Simulation summary

| Crystal | System | Method | Remark | Reaction energy per added molecule from 0 to 0.7 per nm² [eV] |
|---|---|---|---|---|
| bare tungsten(110) | inhibitor layer of pinacolborane (bound by HBpin → BC6H12O2* + ½ H2), 1.48 nm² cell | RPBE//r2SCAN+rVV10 | r2SCAN+rVV10 missed its lab check on layers' densities and losses | 0.11 |